DFT results

compound	symmetry	system	theory	remark	result
monoclinic hafnium dioxide	P21/c, no. 14	Mn substituting for Hf, charge +2, spin 5/2, about C1 symmetry, nucleus: O with 1 Mn at 1.88 Å and 3 Hf at 2.18 to 2.31 Å, 1.88 Å from the atom with the most spin	HSE	-	a_iso(¹⁷O) 1.84 MHz; b(¹⁷O) in A∥ = a + 2b 2.68 MHz; eQV_zz/h at the ¹⁷O nucleus -4.87 MHz; electric field gradient asymmetry parameter 0.17; net unpaired spin inside the atomic Voronoi polyhedron -0.024 electrons; s-orbital spin population in the atom's PAW sphere -0.002 electrons
low quartz (silicon dioxide)	-	Al-As pair (Al_Si–As_Si), charge +1, spin 1/2, about C1 symmetry, nucleus: O with 1 Si at 1.60 Å and 1 Al at 1.68 Å, 2.77 Å from the atom with the most spin	r2SCAN on HSE06 geometries	HSE06, which gave the structure, may spread the hole too far; in a test radical the isotropic part was over 25% off the all-electron value	a_iso(¹⁷O) -11.3 MHz; b(¹⁷O) in A∥ = a + 2b -18.4 MHz
α-aluminium oxide	R-3c, no. 167	vacancy-H pair (Va_Al–H_i), charge 0, spin 1, about C1 symmetry, nucleus: O with 4 Al at 1.86 to 2.05 Å, 4.7 Å from the atom with the most spin	DD-PBE0 on HSE06 geometries	the ground state is unsure	a_iso(¹⁷O) -16.8 MHz; b(¹⁷O) in A∥ = a + 2b -11.2 MHz; eQV_zz/h at the ¹⁷O nucleus 3.29 MHz; net unpaired spin inside the atomic Voronoi polyhedron 0.127 electrons
α-quartz germanium oxide	-	vacant Ge site, charge -3, spin 1/2, about C1 symmetry, nucleus: O with 2 Ge at 1.73 to 1.89 Å, part of the defect, 3.89 Å from the atom with the most spin	PBEsol on HSE06 geometries	this charge is never the stable one; another electronic state than HSE06's	a_iso(¹⁷O) -0.15 MHz; b(¹⁷O) in A∥ = a + 2b -1.38 MHz; eQV_zz/h at the ¹⁷O nucleus -5.93 MHz; net unpaired spin inside the atomic Voronoi polyhedron 0.009 electrons
monoclinic ZrO2	P21/c	interstitial H next to interstitial O, charge 0, spin 1/2, about C1 symmetry, nucleus: O with 1 O at 2.04 Å, 3 Zr at 2.20 to 2.22 Å and 1 H at 2.31 Å, with the most spin	r2SCAN on HSE06 geometries	this charge is never the stable one; in a test radical the isotropic part was over 25% off the all-electron value	a_iso(¹⁷O) -87.3 MHz; b(¹⁷O) in A∥ = a + 2b -107 MHz
monoclinic gallia	-	N-N pair (N_O–N_O), charge -1, spin 1/2, on the O site with 3 Ga at a mean 1.87 Å and the O site with 3 Ga at a mean 1.87 Å, about C2h symmetry, nucleus: O with 4 Ga at 1.88 to 2.15 Å, 2.88 Å from the atom with the most spin, mean of 4 alike	DD-PBE0 on HSE06 geometries	this charge is never the stable one	a_iso(¹⁷O) 4.68 MHz; b(¹⁷O) in A∥ = a + 2b -0.19 MHz; net unpaired spin inside the atomic Voronoi polyhedron -0.004 electrons
InGaZnO4 (IGZO)	P2/m, no. 10	vacant Zn site, Ga and Zn ordered in rows, charge +1, spin 1/2, about C1 symmetry, nucleus: O with 1 O at 1.32 Å, 1 Ga at 2.03 Å and 1 Zn at 2.18 Å, 1.32 Å from the atom with the most spin	r2SCAN on HSE06 geometries	the state is in doubt; in a test radical the isotropic part was over 25% off the all-electron value	a_iso(¹⁷O) -54.1 MHz; b(¹⁷O) in A∥ = a + 2b -60.3 MHz
tetragonal SrTiO3	I4/mcm	vacancy of O next to a vacancy of Ti, charge -1, spin 1/2, on the O site with 4 Sr and 2 Ti at a mean 2.49 Å, about C1 symmetry, nucleus: O with 2 Ti at 1.89 to 2.05 Å and 2 Sr at 2.73 Å, 5.04 Å from the atom with the most spin	HSE	this charge is never the stable one; some of the distortion may be the host's own	a_iso(¹⁷O) -3.30 MHz; b(¹⁷O) in A∥ = a + 2b -2.99 MHz; eQV_zz/h at the ¹⁷O nucleus -1.17 MHz; electric field gradient asymmetry parameter 0.55; net unpaired spin inside the atomic Voronoi polyhedron 0.017 electrons; s-orbital spin population in the atom's PAW sphere 0.001 electrons
HfZrO4 (HZO)	Pc, no. 7	H-H pair (H_i–H_i), polar orthorhombic phase, Hf and Zr in alternate (001) planes, charge -1, spin 1/2, about C1 symmetry, nucleus: O with 1 H at 2.02 Å, 2 Hf at 2.06 to 2.07 Å and 1 Zr at 2.25 Å, 2.25 Å from the atom with the most spin	DD-PBE0 on HSE06 geometries	this charge is never the stable one	a_iso(¹⁷O) -15.8 MHz; b(¹⁷O) in A∥ = a + 2b -3.22 MHz; eQV_zz/h at the ¹⁷O nucleus 1.41 MHz; net unpaired spin inside the atomic Voronoi polyhedron 0.021 electrons
HfSiO4 (hafnium orthosilicate)	I41/amd, no. 141	vacancy-H pair (Va_Hf–H_i), charge 0, spin 1/2, about C1 symmetry, nucleus: O with 1 Si at 1.61 Å and 2 Hf at 2.13 to 2.27 Å, 2.73 Å from the atom with the most spin	r2SCAN on HSE06 geometries	this charge is never the stable one; in a test radical the isotropic part was over 25% off the all-electron value	a_iso(¹⁷O) -3.37 MHz; b(¹⁷O) in A∥ = a + 2b -6.71 MHz